First-principles data

PBEsol gives ordered Hf0.5Zr0.5Li (P4mm) (fixed HfZrAg2 cell) a minimum optical phonon frequency ω_min at the Γ point (imaginary modes negative) of 133.3 cm-1.